Calculated properties

With HSE06+rVV10 on r²SCAN+rVV10 geometries, we obtain for one Sb atom on unsupported monolayer h-BN with a hole formed by removing one N and its three neighbours, its 6 rim atoms replaced with O (initial adsorption site, periodic layer of 68 atoms per supercell) a highest filled level relative to the vacuum (on the atom's side) of -5.37 eV and a lowest empty level relative to the vacuum (on the atom's side) of -2.57 eV.

Calculations on one Hf atom on free-standing monolayer 1H-MoS2 with Nb in place of one Mo (where it lands, in a periodic sheet of 81 atoms) with r²SCAN+rVV10 yield a highest filled level relative to the vacuum (on the atom's side) of -4.69 eV and a lowest empty level relative to the vacuum (on the atom's side) of -4.05 eV.

Calculations on one Nb atom on a free-standing GaS monolayer missing one S atom from its upper face (adsorption from the upper side, 63 sheet atoms per supercell) with HSE06+rVV10 on r²SCAN+rVV10 geometries yield a highest filled level relative to the vacuum (on the atom's side) of -5.69 eV and a lowest empty level relative to the vacuum (on the atom's side) of -3.69 eV.

With HSE06+rVV10 on r²SCAN+rVV10 geometries, we obtain for Fe (single atom) / free-standing pristine 1L GaSe (initial adsorption site, periodic layer of 64 atoms per supercell) a highest filled level relative to the vacuum (on the atom's side) of -4.06 eV and a lowest empty level relative to the vacuum (on the atom's side) of -3.37 eV.

Calculations on one Ru atom on free-standing monolayer 1H-MoSe2 with two neighbouring empty Se columns (where it lands, in a periodic sheet of 77 atoms) with HSE06+rVV10 on r²SCAN+rVV10 geometries yield a highest filled level relative to the vacuum (on the atom's side) of -5.41 eV and a lowest empty level relative to the vacuum (on the atom's side) of -4.55 eV.

With r²SCAN+rVV10, we obtain for Cr/h-BN free-standing monolayer with a pentagon-heptagon grain boundary, tilt angle 21.8°, homoelemental B-B bonds (one Cr atom) (adsorption from the upper side, 96 sheet atoms per supercell) (remark: the cell has a second, opposite boundary) a highest filled level relative to the vacuum (on the atom's side) of -4.11 eV and a lowest empty level relative to the vacuum (on the atom's side) of -2.37 eV.

Calculations on one Ti atom on free-standing pristine monolayer 1H-MoTe2 (where it lands, in a periodic sheet of 63 atoms) with HSE06+rVV10 on r²SCAN+rVV10 geometries yield a highest filled level relative to the vacuum (on the atom's side) of -3.99 eV and a lowest empty level relative to the vacuum (on the atom's side) of -3.36 eV.

With r²SCAN+rVV10, we obtain for single Hf atom on freestanding 1H-WS2 monolayer with an S divacancy formed by removing the top and bottom S atoms of one column (initial adsorption site, periodic layer of 79 atoms per supercell) a highest filled level relative to the vacuum (on the atom's side) of -5.23 eV and a lowest empty level relative to the vacuum (on the atom's side) of -3.90 eV.

Calculations on one Pt atom on free-standing monolayer 1H-WSe2 with one Se vacancy in the upper face (where it lands from above, in a periodic sheet of 80 atoms) with HSE06+rVV10 on r²SCAN+rVV10 geometries yield a highest filled level relative to the vacuum (on the atom's side) of -5.49 eV and a lowest empty level relative to the vacuum (on the atom's side) of -3.66 eV.

With r²SCAN+rVV10, we obtain for lone Nb atom on a substrate-free pristine 1T-SnS2 single layer (initial adsorption site, periodic layer of 48 atoms per supercell) (remark: the spin state depends on the k-mesh) a highest filled level relative to the vacuum (on the atom's side) of -5.09 eV and a lowest empty level relative to the vacuum (on the atom's side) of -4.94 eV.

With r²SCAN+rVV10, we obtain for one K atom on free-standing pristine monolayer 1H-MoS2 (where it lands, in a periodic sheet of 81 atoms) (remark: the spin state depends on the k-mesh) a highest filled level relative to the vacuum (on the atom's side) of -3.37 eV and a lowest empty level relative to the vacuum (on the atom's side) of -3.30 eV.

Calculations on one In atom on free-standing monolayer 1T-HfS2 with two S vacancies, one in each face and as close as they can be (where it lands, in a periodic sheet of 46 atoms) with r²SCAN+rVV10 (remark: the spin state depends on the k-mesh) yield a highest filled level relative to the vacuum (on the atom's side) of -4.88 eV and a lowest empty level relative to the vacuum (on the atom's side) of -4.76 eV.

With HSE06+rVV10 on r²SCAN+rVV10 geometries, we obtain for one cesium atom on a suspended hexagonal BN single layer with one nitrogen monovacancy (adsorption from the upper side, 71 sheet atoms per supercell) a highest filled level relative to the vacuum (on the atom's side) of -2.99 eV and a lowest empty level relative to the vacuum (on the atom's side) of -0.99 eV.

With HSE06+rVV10 on r²SCAN+rVV10 geometries, we obtain for one Ga atom on free-standing pristine monolayer 1T-ZrS2 (where it lands, in a periodic sheet of 48 atoms) (remark: the spin state depends on the k-mesh) a highest filled level relative to the vacuum (on the atom's side) of -5.06 eV and a lowest empty level relative to the vacuum (on the atom's side) of -4.81 eV.

Calculations on 1H-MoSe2 monolayer, free-standing, with one top-side Se point vacancy and one Pt atom (adsorption from the upper side, 80 sheet atoms per supercell) with HSE06+rVV10 on r²SCAN+rVV10 geometries yield a highest filled level relative to the vacuum (on the atom's side) of -5.73 eV and a lowest empty level relative to the vacuum (on the atom's side) of -4.01 eV.

Calculations on isolated V atom on a suspended pristine 1H-MoS2 monolayer (initial adsorption site, periodic layer of 81 atoms per supercell) with HSE06+rVV10 on r²SCAN+rVV10 geometries yield a highest filled level relative to the vacuum (on the atom's side) of -4.73 eV and a lowest empty level relative to the vacuum (on the atom's side) of -3.88 eV.